Simulation summary

ordered SnSSe0.25Te0.75 (P3m1, No. 156) (+2% biaxial strain in the (0001) plane, other dimensions held) was studied in HSE06+D3(BJ), where its calculated bandgap energy equals 0.00 eV.
HgMnSeTe (P-4m2, No. 115) was studied in PBEsol (remark: not the ground state), where its ΔE_f equals -0.11 eV atom⁻¹.